compound  system  method  remark  result
gaseous AlCl2(NiPr2)  name: dichloro(diisopropylamido)aluminium  G0W0@ωB97X-D3(BJ)//ωB97X-D3(BJ)  not checked against measurements  binding energy of occupied level 2 (counted from the highest, with levels of like energy grouped) 11.2 eV; binding energy of occupied level 3 (counted from the highest, with levels of like energy grouped) 11.8 eV; binding energy of occupied level 4 (counted from the highest, with levels of like energy grouped) 12.0 eV; binding energy of occupied level 5 (counted from the highest, with levels of like energy grouped) 12.3 eV; binding energy of occupied level 6 (counted from the highest, with levels of like energy grouped) 12.4 eV; binding energy of occupied level 7 (counted from the highest, with levels of like energy grouped) 12.5 eV
gaseous SbCl2(SH)  name: dichloro(sulfanyl)antimony  G0W0@ωB97X-D3(BJ)//ωB97X-D3(BJ)  not checked against measurements  binding energy of occupied level 2 (counted from the highest, with levels of like energy grouped) 10.3 eV; binding energy of occupied level 3 (counted from the highest, with levels of like energy grouped) 11.7 eV; binding energy of occupied level 4 (counted from the highest, with levels of like energy grouped) 12.1 eV; binding energy of occupied level 5 (counted from the highest, with levels of like energy grouped) 12.7 eV; binding energy of occupied level 6 (counted from the highest, with levels of like energy grouped) 13.1 eV; binding energy of occupied level 7 (counted from the highest, with levels of like energy grouped) 13.8 eV
gaseous SnMe3(OCH2CF3)  name: trimethyl(2,2,2-trifluoroethoxo)tin  G0W0@ωB97X-D3(BJ)//ωB97X-D3(BJ)  not checked against measurements  binding energy of occupied level 2 (counted from the highest, with levels of like energy grouped) 10.4 eV; binding energy of occupied level 3 (counted from the highest, with levels of like energy grouped) 11.1 eV; binding energy of occupied level 4 (counted from the highest, with levels of like energy grouped) 13.8 eV; binding energy of occupied level 5 (counted from the highest, with levels of like energy grouped) 14.2 eV; binding energy of occupied level 6 (counted from the highest, with levels of like energy grouped) 14.3 eV; binding energy of occupied level 7 (counted from the highest, with levels of like energy grouped) 14.4 eV
gaseous SnMeCl3  name: trichloro(methyl)tin  G0W0@ωB97X-D3(BJ)//ωB97X-D3(BJ)  not checked against measurements  binding energy of occupied level 2 (counted from the highest, with levels of like energy grouped) 11.9 eV; binding energy of occupied level 3 (counted from the highest, with levels of like energy grouped) 12.3 eV; binding energy of occupied level 4 (counted from the highest, with levels of like energy grouped) 13.3 eV; binding energy of occupied level 5 (counted from the highest, with levels of like energy grouped) 13.6 eV; binding energy of occupied level 6 (counted from the highest, with levels of like energy grouped) 15.5 eV; binding energy of occupied level 7 (counted from the highest, with levels of like energy grouped) 17.0 eV
gaseous Al(OSiH3)  name: (siloxo)aluminium  G0W0@ωB97X-D3(BJ)//ωB97X-D3(BJ)  not checked against measurements  binding energy of occupied level 2 (counted from the highest, with levels of like energy grouped) 11.6 eV; binding energy of occupied level 3 (counted from the highest, with levels of like energy grouped) 13.7 eV; binding energy of occupied level 4 (counted from the highest, with levels of like energy grouped) 15.3 eV; binding energy of occupied level 5 (counted from the highest, with levels of like energy grouped) 18.5 eV; binding energy of occupied level 6 (counted from the highest, with levels of like energy grouped) 30.0 eV
gaseous GaH2(hmds)  name: (bis(trimethylsilyl)amido)dihydridogallium  G0W0@ωB97X-D3(BJ)//ωB97X-D3(BJ)  not checked against measurements  binding energy of occupied level 2 (counted from the highest, with levels of like energy grouped) 10.3 eV; binding energy of occupied level 3 (counted from the highest, with levels of like energy grouped) 10.7 eV; binding energy of occupied level 4 (counted from the highest, with levels of like energy grouped) 10.8 eV; binding energy of occupied level 5 (counted from the highest, with levels of like energy grouped) 11.5 eV; binding energy of occupied level 6 (counted from the highest, with levels of like energy grouped) 11.9 eV; binding energy of occupied level 7 (counted from the highest, with levels of like energy grouped) 11.9 eV
gaseous SbCl3(PH3)  name: trichloro(phosphine)antimony  G0W0@ωB97X-D3(BJ)//ωB97X-D3(BJ)  not checked against measurements  binding energy of occupied level 2 (counted from the highest, with levels of like energy grouped) 10.9 eV; binding energy of occupied level 3 (counted from the highest, with levels of like energy grouped) 11.4 eV; binding energy of occupied level 4 (counted from the highest, with levels of like energy grouped) 11.6 eV; binding energy of occupied level 5 (counted from the highest, with levels of like energy grouped) 12.1 eV; binding energy of occupied level 6 (counted from the highest, with levels of like energy grouped) 13.1 eV; binding energy of occupied level 7 (counted from the highest, with levels of like energy grouped) 13.8 eV
gaseous SnFI3  name: fluorotriiodotin  G0W0@ωB97X-D3(BJ)//ωB97X-D3(BJ)  not checked against measurements  binding energy of occupied level 2 (counted from the highest, with levels of like energy grouped) 10.6 eV; binding energy of occupied level 3 (counted from the highest, with levels of like energy grouped) 10.9 eV; binding energy of occupied level 4 (counted from the highest, with levels of like energy grouped) 12.1 eV; binding energy of occupied level 5 (counted from the highest, with levels of like energy grouped) 14.2 eV; binding energy of occupied level 6 (counted from the highest, with levels of like energy grouped) 14.5 eV; binding energy of occupied level 7 (counted from the highest, with levels of like energy grouped) 16.9 eV